Simulation summary

Within RPBE, trigonal CoIr$_{2}$Si$_{6}$ in P-3m1 (on the lattice of CoNi2Si6) is found to have a density of states within about 0.2 eV of the Fermi level of 0.280 states/eV per atom.

orthorhombic SnPt$_{3}$S$_{4}$ in Pmmm was studied in LDA, where its density of states within about 0.2 eV of the Fermi level equals 0.188 states/eV per atom.

tetragonal Ru$_{3}$PtVSi$_{5}$ in P4mm was studied in PBE, where its density of states within about 0.2 eV of the Fermi level equals 0.388 states/eV per atom.

rhombohedral Li$_{2}$Pd in R3m was studied in PW91, where its density of states within about 0.2 eV of the Fermi level equals 0.327 states/eV per atom and its mean Fermi velocity equals 7.848 10⁵ m/s.